Calculated properties

With DFT (PBE), we obtain for Ga2AlN3 in R3 a mean atomic volume of 11.4 A^3/atom.
Calculations on HfZr2VO8 in No. 25 with DFT (PBE) yield a max. atomic spin moment m_s of 1.063 Bohr magnetons.
With EAM (force field), we obtain for FePt2Cu in P4/mmm (remark: not the ground state) a mean atomic volume of 12.8 A^3/atom.
With SCAN, we obtain for NbC in No. 194 a density of states within about 0.2 eV of the Fermi energy of 0.426 states/eV per atom.
With GFN1-xTB (tight binding), we obtain for ScSn3Si4 in No. 221 a mean atomic volume of 17.9 A^3/atom.
With PET-MAD-S 1.6 (machine-learned potential), we obtain for CsCl-type CuZr a mean atomic volume of 17.2 A^3/atom.
Calculations on ZrCoH3 in No. 63 with revPBE yield a density of states within about 0.2 eV of the Fermi energy of 0.363 states/eV per atom, a spin polarisation near the Fermi level of 3.54 % and a max. atomic spin moment m_s of 0.656 Bohr magnetons.
Calculations on Cu (+3% biaxial strain in the (110) plane) with PET-OMAD-S (machine-learned potential) yield an energy difference ΔE with respect to the unstrained lattice of 15.72 meV per atom and a ⟨σ_∥⟩ (tension positive) of 7.210 GPa.
With DFT (r2SCAN), we obtain for AgCuPtSn in No. 216 a theoretical electronic band gap of 0.00 eV.
Calculations on Pb3SeO6 in No. 11 with PBE0@PBE yield a theoretical electronic band gap of 4.02 eV.
Calculations on cubic SrTiO3 in Pm-3m (+1.6% uniaxial strain along [111]) with PET-OMAD-S (machine-learned potential) yield an energy difference ΔE with respect to the unstrained lattice of 2.501 meV per atom and a σ_uniaxial (tensile > 0) of 4.235 GPa.
With DFT (PBEsol), we obtain for Mg3Ag2Te4 in No. 215 a lowest zone-center optical phonon frequency (negative if imaginary) of 21.88 cm⁻¹ and a birefringence (n_e − n_o) of 0.000.
With DFT (LDA), we obtain for Ta3WS8 in Imm2 a density of states within about 0.4 eV of the Fermi energy of 0.512 states/eV per atom.
With PBE0, we obtain for InBN2 in No. 156 a theoretical smallest direct gap of 2.693 eV.
Calculations on Li2MnNiO3 in No. 19 with PBE+U yield a lattice parameter a of 5.970 Å, a b-axis lattice constant of 6.000 Å and a cell length c of 8.452 Å.
Calculations on Cd5HgSe2Te4 in No. 156 with PBE+D4 yield a mean atomic volume of 32.9 A^3/atom.
With DFT (r2SCAN), we obtain for Ba2SrTi3O9 in No. 123 (+0.5% uniaxial strain along [001]) a theoretical electronic band gap of 2.17 eV.
With PET-OMat-S (machine-learned potential), we obtain for Ni5AuSn2 in No. 38 (-1.5% uniaxial strain along [010]) an energy difference ΔE with respect to the unstrained lattice of 1.390 meV per atom and a σ_uniaxial (tensile > 0) of -2.258 GPa.
Calculations on D019 Ti3Ga in P63/mmc (+1.5% uniaxial strain along [11-20], other dimensions held) with PET-MAD-S 1.6+D3(BJ) (machine-learned potential) (remark: without LO-TO splitting) yield an ω_max(Γ) of 284 cm⁻¹.
With DFT (LDA), we obtain for CdI2-type MgI2 in No. 164 (-0.8% biaxial strain in the (0001) plane) a theoretical smallest direct gap of 3.525 eV.
With WC, we obtain for PbTiO3 in No. 221 (on the lattice of PbHfO3) a theoretical electronic band gap of 1.58 eV.
Calculations on Sn2Pd3Ge in No. 166 with DFT (PBE) yield a theoretical density of 9.341 g/cc, an average nearest-neighbor distance ⟨d_NN⟩ of 2.695 Å, a lattice parameter a of 5.716 Å, a cell length c of 11.86 Å and an average nearest-neighbor distance at the 16-coordinate Sn site of 3.222 Å.
With PET-OMat-S (machine-learned potential), we obtain for LiNiSSe in No. 156 a mean atomic volume of 15.6 A^3/atom.
With HSEsol, we obtain for rutile GeO2 a theoretical electronic band gap of 3.61 eV. As measured, it has a band gap of 4.6 eV (rutile).